Simulation summary

r2SCAN+rVV10 run on AgTl₃K₃Br₈ (C2/m, monoclinic) finished: mean atomic volume = 36.7 A^3/atom
r2SCAN+U+rVV10 run on NiIBr₄ (C2/c, monoclinic) finished: mean atomic volume = 30.9 A^3/atom